First-principles data

## InYScAl (space group F-43m, #216)
DFT-LDA results
lowest zone-centre optic mode frequency (negative when imaginary): 157.3 cm^-1

## IrPTe (space group Pmn21, #31)
r2SCAN meta-GGA results
lowest zone-centre optic mode frequency (negative when imaginary): 104.4 cm^-1
average lattice thermal conductivity at 300 K: 42.45 W/m·K
average κ_L at 300 K (isotopically pure): 45.43 W/m·K